Calculations on Ru substituting for Ni at the coincidence interface of NiAl(110) with N-terminated wurtzite AlN(000-1) (one solute atom per 0.93 nm², matched at 8:11 surface cells, rotated by 12.4°, AlN strained by 3.7% and -2.7%) with r2SCAN (remark: not checked against measurements; an idealized interface, with no sites tried inside the AlN) yield a segregation energy from a substitutional site in bulk NiAl (negative if bound) (most stable site) of -0.27 eV.
Calculations on substitutional Al on Ni sites at the NiAl(110)/O-terminated α-quartz SiO₂(0001) coincidence interface (antisite on the Ni sublattice at 1.6 Å from the interfacial plane, 1.74 nm² per antisite, 15:8 supercell matching, rotation 30°, in-plane strain in SiO₂ of 2.9% and 0.8%) with r2SCAN (remark: not checked against measurements; an idealized interface, with no sites tried inside the SiO2; the partner has distorted) yield a segregation energy from a substitutional site in bulk NiAl (negative if bound) of -2.65 eV.
Calculations on Co substituting for Al at the Σ7 (321)[-111] symmetric tilt grain boundary in CsCl-type NiAl (substitutional at the most open Al site, one solute per 0.92 nm²) with r2SCAN (remark: not checked against measurements) yield a segregation energy from a substitutional site in bulk NiAl (negative if bound) of -0.03 eV.
With r2SCAN, we obtain for Ti substituted at Ni sites of the NiAl/bcc Ta (110)/(110) coincidence interface (most open Ni site substituted, 1 solute/0.70 nm², supercell of 2:3 surface cells, relative rotation 0°, strain in Ta 0.1% and 0.1%) (remark: not checked against measurements; an idealized interface, with no sites tried inside the Ta) a segregation energy from a substitutional site in bulk NiAl (negative if bound) of -0.89 eV.